Simulation summary

compound; system; functional; remark; result
Ge(111) with a monolayer of H (one on each outermost Ge atom); etch step (*Ge)SiCl3 → *GeCl + SiCl2(g) (SiCl2 leaving), in-plane cell area of 1.25 nm²; r2SCAN+rVV10; -; change in the cell's outward dipole (after the step, with any gaseous product gone, from the surface before the step) -0.02 e Å
Si₀.₅Ge₀.₅(100)-2×1 with one H saturating the dangling bond of each dimer atom; "etch step (*Ge)(*Si)Ge(OH)2 + H2O(g) + H2O(g) → (*Si)Ge(OH)3 + *GeH + H2O(g) (H2O breaking the Ge-Ge back bond, with a second H2O as the proton's relay; once the site has reacted with 1 H2O), reacting Ge with initial Ge–O 1.79, 1.80 Å, Ge–Si 2.40 Å and Ge–Ge 2.44 Å, 2.44 Å bond cleaved, 1.22 nm² supercell"; r2SCAN+rVV10; one random arrangement of the alloy; "change in the cell's outward dipole (at the transition state, from the surface before the step) 0.11 e Å; change in the cell's outward dipole (after the step, with any gaseous product gone, from the surface before the step) 0.07 e Å"
clean 2×1-reconstructed Si(001); reaction Si3H8(g) → SiH(SiH3)2* + H* (dissociative adsorption) at facing atoms of two dimer rows (bare Si and bare Si), simulation cell of area 2.36 nm²; r2SCAN+rVV10; a state with two lone dangling bonds may have a lower, spin-polarized form; change in the cell's outward dipole (with the products adsorbed, from the surface before the step) 0.27 e Å
α-Al₂O₃(0001) bearing 15.3 bridging OH per nm² (hydroxylated); "reaction O-H* + Ge2H6 → O-GeH3* + GeH4 (first ligand exchange; GeH3 = germyl), simulation cell of area 1.37 nm²"; r2SCAN+rVV10; -; change in the cell's outward dipole (after the step, with any gaseous product gone, from the surface before the step) -0.06 e Å
(001) surface of monoclinic HfO₂, hydroxylated with 7.6 bridging OH per nm²; reaction O-H* + TiCl4 → O-TiCl3* + HCl (first ligand exchange), simulation cell of area 1.06 nm²; r2SCAN+rVV10; -; change in the cell's outward dipole (after the step, with any gaseous product gone, from the surface before the step) -0.56 e Å
α-quartz SiO2(0001) with 9.7 geminal silanols per nm²; "etch step (*O)SiF3 + H(g) → *OH + SiF3(g) (H• breaking the last Si-O back bond, from the O side; once the site has reacted with 1 HF), 1.44 nm² cell"; r2SCAN+rVV10; -; change in the cell's outward dipole (after the step, with any gaseous product gone, from the surface before the step) 0.05 e Å
amorphous InGaZnO4 with 6.9 OH per nm²; reaction OH* + HCOOH → O2CH* + H2O (surface group's replacement), 1.16 nm² cell; r2SCAN+rVV10; one patch of a glass that a learned potential made; change in the cell's outward dipole (after the step, with any gaseous product gone, from the surface before the step) 0.08 e Å